HSE gives S on O's site next to Sn on Zn's site in wurtzite ZnO [P63mc] an association energy ((S<sub>O</sub>–Sn<sub>Zn</sub>)[2+] formed from S<sub>O</sub>[0] + Sn<sub>Zn</sub>[2+], positive means attraction) of 0.06 eV and an association energy ((S<sub>O</sub>–Sn<sub>Zn</sub>)[0] formed from S<sub>O</sub>[0] + Sn<sub>Zn</sub>[1+] + e⁻, positive means attraction) of -0.13 eV.